Simulation summary

| formula | space group | theory | remark | result |
|---|---|---|---|---|
| OsSbTe | P2₁/c, monoclinic | r²SCAN | - | mean Bader atomic volume of osmium 20.1 Å^3; mean Bader atomic volume of antimony 22.7 Å^3; mean Bader atomic volume of tellurium 24.6 Å^3 |
| Ag₁₄Sn₂Se₉ | P1̄, triclinic | r²SCAN | - | Bader partial charge averaged over Ag sites 0.28 e; Bader partial charge averaged over Sn sites 0.87 e; Bader partial charge averaged over Se sites -0.63 e |
| G-phase Ti₆Ni₇Al₁₆ | - | r²SCAN | - | electron occupation of the 3d subshell per titanium atom 2.9; band center ε_3d − E_F of occupied Ti states -1.44 eV; electron occupation of the 3d subshell per nickel atom 8.9; band center ε_3d − E_F of occupied Ni states -2.65 eV; electron occupation of the 3p subshell per aluminum atom 2.4; band center ε_3p − E_F of occupied Al states -3.96 eV |
| Ba₂NiIr₃Sn₄ | P4̄m2, tetragonal | r²SCAN | - | calculated E_gap 0.00 eV |
| ZnCr₂TiO₆ | R3, rhombohedral | r2SCAN+U shifted to the HSE06 gap | - | photon energy at which the direct absorption coefficient reaches 1 μm⁻¹ 4.00 eV; calculated energy difference ΔE (absorption onset minus band gap) 0.19 eV; photon energy at which the direct absorption coefficient reaches 10 μm⁻¹ 4.28 eV; coefficient of direct absorption for 589 nm light 0.00 per μm; maximum theoretical PV efficiency for a 0.5-micrometer-thick absorber (direct absorption only) 0.0 % |
| YNbSi | P4/nmm | r²SCAN | metallic, and in good metals electrons carry most of the heat | K/G 1.95; longitudinal acoustic velocity 5.68 km s⁻¹; transverse speed of sound 3.13 km s⁻¹; average sound velocity 3.49 km s⁻¹; θ_Debye 378 K; lower limit of lattice thermal conductivity 0.88 W m-1 K-1 |
| MgVFe₄ | F4̄3m, cubic | r²SCAN | - | distance between nearest iron atoms 2.41 Å; shortest Mg–Fe distance 2.84 Å; shortest V–Fe distance 2.84 Å |
| ZrAuAl | P6₃mc, hexagonal | r²SCAN | - | plasma frequency ω_p 1.98 eV; root-mean-square Fermi velocity 3.06 ×10⁵ m/s; electrical resistivity times electron MFP 47.2 ×10⁻¹⁶ Ω m²; smallest principal plasma frequency 1.59 eV; ħω_p (max) 2.15 eV; ρ × λ (best axis) 44.8 ×10⁻¹⁶ Ω m² |